First-principles data

Q: What does PBEsol give for Mo₃WTa (Cm) (biaxially strained by -3.6% in the (001) plane)?
A: The N(E) within ~0.2 eV of EF is 0.474 states/eV per atom, the energy relative to the unstrained structure is 55.17 meV per atom and the mean in-plane stress σ∥ (positive = tensile) is -15.59 GPa.

Q: What does TASK give for ZrIrNiSn (R3m) (+2.4% uniaxial strain along [11-20], other dimensions held)?
A: The N(E) within ~0.2 eV of EF is 0.656 states/eV per atom and the mean Fermi velocity ⟨vF⟩ is 3.576 10⁵ m/s.

Task: estimate the r2SCAN+D3(BJ) result for Mo₂TiS₄Te₂ (P3m1).
Answer: N(E) within ~0.2 eV of EF 0.362 states/eV per atom

Q: What does r²SCAN give for ZnFe₃Hf₄ (P4/mmm) (remark: doubtful)?
A: The N(E) within ~0.2 eV of EF is 0.306 states/eV per atom.

Task: estimate the MGGAC result for Pb₃Ti₅ (Cmmm).
Answer: N(E) within ~0.2 eV of EF 1.038 states/eV per atom

Q: What does PBEsol+SOC give for PdCo₂CrN (P4/mmm)?
A: The N(E) within ~0.2 eV of EF is 1.182 states/eV per atom, the largest atomic spin magnetic moment is 2.030 μ_B and the magnitude of the largest atomic orbital magnetic moment is 0.024 μ_B.

Task: estimate the PBEsol result for Zn₂AuLaSi (Imm2) (uniaxial strain ∥ [100]: -1.2%).
Answer: N(E) within ~0.2 eV of EF 0.353 states/eV per atom, energy relative to the unstrained structure 0.789 meV per atom and applied uniaxial stress (σ > 0 for tension) -1.082 GPa

Q: What does PBEsol give for CoIrRu (P3m1) (at 12 GPa)?
A: The N(E) within ~0.2 eV of EF is 1.046 states/eV per atom, the spin polarization ratio near the Fermi energy is 3.25 %, the largest atomic spin magnetic moment is 1.386 μ_B and the orbital moment m_orb of the most strongly magnetic element is 0.074 μ_B.

Task: estimate the WC result for MoCrCN (P3m1) (biaxially strained by +1% in the (0001) plane).
Answer: N(E) within ~0.2 eV of EF 0.499 states/eV per atom and mean Fermi velocity ⟨vF⟩ 4.063 10⁵ m/s

Q: What does PBEsol give for Ir5Ni3 (I-4m2) (-2.4% biaxial strain in the (001) plane)?
A: The N(E) within ~0.2 eV of EF is 1.462 states/eV per atom, the energy relative to the unstrained structure is 22.90 meV per atom and the mean in-plane stress σ∥ (positive = tensile) is -12.60 GPa.

Task: estimate the OFR2 result for NdRbO₂ (R-3m).
Answer: N(E) within ~0.2 eV of EF 0.768 states/eV per atom, mean Fermi velocity ⟨vF⟩ 1.153 10⁵ m/s, spin polarization ratio near the Fermi energy 100 % and largest atomic spin magnetic moment 2.358 μ_B

Q: What does PBEsol give for Zr₂MoHfSi₄ (Pmmm) (fixed HfMoW₂Si₄ cell)?
A: The N(E) within ~0.2 eV of EF is 0.462 states/eV per atom.

Task: estimate the OFR2 result for MnHfC (P-62m) (-2.4% (0001) biaxial strain, out-of-plane dimension fixed).
Answer: N(E) within ~0.2 eV of EF 0.506 states/eV per atom

Task: estimate the PBEsol result for PtLaAsO (P4/nmm).
Answer: N(E) within ~0.2 eV of EF 0.410 states/eV per atom

Q: What does PBEsol give for antiperovskite La3InN (Pm-3m) (+1.5% biaxial strain in the (001) plane)?
A: The N(E) within ~0.2 eV of EF is 0.527 states/eV per atom, the energy relative to the unstrained structure is 5.421 meV per atom and the mean in-plane stress σ∥ (positive = tensile) is 2.228 GPa.

Q: What does PBEsol give for AlZnCo₂Ir₂Ti₂ (P-4m2)?
A: The N(E) within ~0.2 eV of EF is 0.410 states/eV per atom, the spin polarization ratio near the Fermi energy is 73.34 %, the isotropic shear modulus μ (Hill approximation) is 65.59 GPa, the modulus of elasticity (Hill average) is 179.0 GPa, the elastic constant C11 is 351.8 GPa and the elastic constant C12 is 104.0 GPa.

Q: What does vdW-DF3-opt1 give for Sn2SeTe (Pmn21) (on the lattice of Ge2SeTe)?
A: The N(E) within ~0.2 eV of EF is 0.088 states/eV per atom.

Q: What does BEEF-vdW give for SnAl₂BaO₆ (P4/mmm) (at 4 GPa)?
A: The N(E) within ~0.2 eV of EF is 0.254 states/eV per atom.

Task: estimate the vdW-DF-C09 result for MnPb₂NSb (P4/mmm) (remark: not the ground state).
Answer: N(E) within ~0.2 eV of EF 0.540 states/eV per atom, spin polarization ratio near the Fermi energy -1.18 % and largest atomic spin magnetic moment 3.817 μ_B

Q: What does vdW-DF give for SnAlCa₆O₂ (Fm-3m) (biaxially strained by +3% in the (001) plane)?
A: The N(E) within ~0.2 eV of EF is 0.440 states/eV per atom.

Task: estimate the SOGGA result for Ta₄N₅ (I4/m).
Answer: N(E) within ~0.2 eV of EF 0.175 states/eV per atom

Q: What does v2-sregTM give for C₃Si₇ (Cm) (+2.4% (001) biaxial strain, out-of-plane dimension fixed)?
A: The N(E) within ~0.2 eV of EF is 0.101 states/eV per atom.

Task: estimate the AM05 result for FeMo₃ (Pm-3n) (fixed V₃Fe cell) (remark: doubtful).
Answer: N(E) within ~0.2 eV of EF 1.273 states/eV per atom

Q: What does PBEsol give for ordered BaZn₃.₅Cd₀.₅ (P-4m2)?
A: The N(E) within ~0.2 eV of EF is 0.719 states/eV per atom.